DFT results

Compound	Case	Theory	Result
SiC: 4H-SiC with 2 C and 3 O added, in charge state −1, structure 12392a	-	PBEsol	relative energy (starting structure = 0) 1.22 eV
rocksaline MgMoN$_2$	(10-10) surface plane	r2SCAN meta-GGA	ionization potential 3.37 eV